Calculated properties

Y-substituted m-phase HfO<sub>2</sub> (P21/c) with an Y cation fraction of 12.5% and a compensating O-vacancy fraction of 3.12%, clamped to the polar phase's (111) plane at +2% biaxial strain, in its own lowest orientation, one quasi-random Hf28Y4O62 cell | r2SCAN+rVV10 (remark: not checked against measurements) | mean static relative permittivity at constant strain 17.9 | static ε^S<sub>33</sub> in the film frame, long axis at ~55° and twofold axis at ~55° to the film normal, normal within the obtuse monoclinic angle 18.5 | mean high-frequency relative permittivity 4.56 | minimum principal static dielectric constant (clamped, constant strain) 15.7 | intermediate principal static κ at fixed strain 18.5 | largest principal low-frequency dielectric constant, clamped (fixed strain) 19.6
gas-phase conversion of Ti(CH<sub>3</sub>)Cl<sub>3</sub> to TiCl<sub>4</sub> via protonolysis by HCl with release of CH<sub>4</sub> | ωB97X-D3(BJ) | length of the newly formed Ti–Cl bond in the first product 2.16 Å | Ti–Cl Mayer bond order in the first product (new bond) 1.20 | Hirshfeld stockholder charge on the first product's titanium atom 0.42 e | newly formed H–C bond distance in product 2 1.10 Å | Mayer bond order of the second product's new hydrogen–carbon bond 1.00
freestanding GaN thin film with (100) surfaces and 4 cation layers derived from the Fm-3m rocksalt structure, bare | r2SCAN+rVV10 (remark: not checked against measurements) | distance between cation planes 1 and 2, counting inward from the surface (average of top and bottom faces) 2.053 Å | distance between cation planes 2 and 3, counting inward from the surface (average of top and bottom faces) 2.130 Å
bare C54 TiSi<sub>2</sub>(001) surface, reaction Mo(CO)6 → Mo(CO)5* + CO* (with further changes of bonds), 1.57 nm² cell, gas at 10 Pa | transition-state theory on rev-vdW-DF2//r2SCAN+rVV10 (remark: this method missed its lab check on sticking probabilities; includes a rearrangement of the surface; other bonds change too; the adsorbed molecule has a nearly broken bond; the product can fall back, so it assumes a further step that takes 1 s; the slab has a lower form) | log₁₀ of the net reaction rate per surface site (s⁻¹) at 150 °C, side reactions ignored 3.3 | log₁₀ of the net reaction rate per surface site (s⁻¹) at 250 °C, side reactions ignored 2.5 | log₁₀ of the net reaction rate per surface site (s⁻¹) at 350 °C, side reactions ignored 1.9 | log₁₀ of the net reaction rate per surface site (s⁻¹) at 450 °C, side reactions ignored 1.5
single In atom on free-standing monolayer 1H-MoTe<sub>2</sub> with one Te of the top layer substituted by O | RPBE on r2SCAN+rVV10 geometries (remark: the same calculation in r2SCAN+rVV10 missed its lab check) | E<sub>sheet</sub> + E<sub>free</sub> atom − E<sub>sheet</sub>+atom at the most stable site 1.08 eV | energy of the transition state for crossing the sheet, with the free atom as zero 2.32 eV | energy at the most stable site relative to an adatom on the pristine sheet -0.48 eV | saddle-point energy for permeation through the sheet, relative to an adatom on the pristine sheet 2.92 eV
CH<sub>3</sub>C(CH<sub>2</sub>)CH<sub>2</sub>/t-WSi<sub>2</sub>(112) (Si-terminated) | optB88-vdW//rev-vdW-DF2 (remark: the same calculation in rev-vdW-DF2 missed its lab check) | formation energy with CH<sub>4</sub>(g) and H<sub>2</sub>(g) as reference states 2.23 eV
shorted parallel-plate capacitor made of (0001)-oriented WZ AlN and (100)-oriented, oxygen-terminated RuO<sub>2</sub> electrodes, 8 cation planes thick, rutile RuO2 strained to fit the film, single domain | RPBE on r2SCAN+rVV10 geometries (remark: the same calculation in r2SCAN+rVV10 missed its lab check; an electrode reconstructed; an interface reacted; includes any change in the interface's bonding) | change in electron barrier height on polarisation reversal (pointing away from the electrode minus towards it) 1.38 eV
amorphous In-Ga-Zn oxide (In:Ga:Zn = 1:3:6), In atom (bonded to 5 O at 2.05 to 2.25 Å), defect-free, quenched sample 2 | HSE06 on r2SCAN geometries (remark: such values missed their lab check, which had only other elements; a learned potential made the glass; the sign means little, as η is near 1) | ¹¹⁵In nuclear quadrupole coupling constant (C_Q) -188 MHz
amorphous phase of InGaZnO<sub>4</sub> (3 K/ps quench), O atom (bonded to 2 In, 1 Ga and 1 Zn at 1.93 to 2.27 Å), defect-free, quenched sample 5 | LAK on r2SCAN geometries (remark: such values missed their lab check; a learned potential made the glass) | ¹⁷O NMR quadrupolar coupling parameter C_Q -2.02 MHz
aqueous cleavage of the Al-F bond of [AlF(H2O)4-F]⁺ by F⁻, 3 further explicit waters, etchant at 1 mol/L, a path on which the metal first binds the new group | DLPNO-CCSD(T)/CBS//B3LYP-D4 plus ωB97M-V/SMD solvation (remark: this method missed its lab check; the change with temperature is unreliable; ωB97M-V's barriers on metals are below measured ones) | common logarithm of the transition-state theory (TST) rate per bond per second in 1 molar etchant at 80 °C 2.6
the reaction CCHCH2CCCH2CH2CHO* + O* → CCHCH2CCCH2CH2CO* + OH* on Ru(0001) | rev-vdW-DF2 (remark: this method missed its lab check; a lower path, on which other bonds change too, may exist) | activation energy relative to the separately adsorbed reactants 1.64 eV
one Zr atom on freestanding graphene with a single C vacancy surrounded by 3 substitutional N atoms in place of its rim atoms, where it lands, in a periodic sheet of 71 atoms | r2SCAN+rVV10 | φ on the metal-atom side 3.42 eV
amorphous In-Ga oxide (In:Ga = 1:1), O atom (bonded to 2 In and 1 Ga; 3.35 Å from the defect) at interstitial H (charge +1; as a hydroxyl; nearest metals In at 2.6 Å, In at 2.7 Å, Ga at 2.8 Å, In at 2.8 Å and Ga at 2.9 Å) | r2SCAN (remark: such values missed their lab check; a learned potential made the glass) | ¹⁷O NMR quadrupolar coupling parameter C_Q 4.99 MHz | asymmetry parameter η of the electric field gradient tensor 0.52
amorphous mixed oxide of indium, gallium and zinc in the atomic proportions 2:1:2, O atom (bonded to 1 In and 2 Ga; 2.43 Å from the defect) at interstitial H (charge -1; as H on metal; nearest metals In at 1.8 Å, In at 2.0 Å, In at 3.0 Å, Ga at 3.0 Å and Zn at 3.2 Å) | r2SCAN (remark: not checked against measurements; a learned potential made the glass; usually not the lowest form at this charge; without the cell's charged background, about 0.2 eV higher per unit of positive charge; with the core hole its sign may differ) | O 1s BE shift (initial state only) vs. mean O BE of the defect-free film 0.06 eV | defect-induced initial-state shift in the O 1s binding energy of the same atom -0.09 eV
Zn/Ti co-substituted wurtzite GaN with cation-site fractions of 16.7% Zn and 16.7% Ti, (0001) film at +2% biaxial strain, one quasi-random Ga32Zn8Ti8N48 cell | LDA (remark: not checked against measurements) | c-axis longitudinal acoustic velocity with piezoelectric stiffening 7.21 km/s
cluster of 6 Cu atoms on bare CoSi<sub>2</sub>(111) ending in Si-Co-Si, lowest form found, unreacted with the surface | RPBE (remark: the same calculation in r2SCAN+rVV10 missed its lab check) | average adatom–adatom binding energy per atom of the cluster, isolated-adatom reference (positive = attractive) -0.52 eV | E<sub>form</sub> per atom (vs. bulk metal) -0.09 eV | cohesive energy per atom of the adsorbed cluster, including its bonding to the surface, vs. free atoms (positive = bound) 3.12 eV | binding energy relative to separate adsorbed clusters of 3 and 3 atoms (positive if bound) -0.48 eV